Calculations on a surface Rh atom (bonded to 9 Rh, and to Br of the adsorbate; level with the adsorbate-free surface's top heavy atom; one of 6 alike) beside reacted Br2 (split into 2 × Br (on Rh)) on bare Rh(111) (coverage 1.01 per nm²) with r2SCAN on r2SCAN+rVV10 geometries (remark: other products may be lower) yield a Bader charge of Rh (ground state) of 0.03 e, a Bader charge of Rh (with the core hole, counting its charge) of -0.09 e and a range of the initial-state Rh 3d5/2 shifts over the like atoms (highest less lowest) of 0.12 eV.